orthorhombic NaAl(CN$_{2}$)$_{2}$ (Pbcn) by r²SCAN → E$_{f}$ -0.62 eV atom⁻¹
monoclinic LaY$_{5}$Se$_{6}$ (C2/m) by r²SCAN → small-sphere absorption in water over the 400–700 nm range 52 μm²/μm³, small-sphere absorption in water over the 700–1350 nm range 6.5 μm²/μm³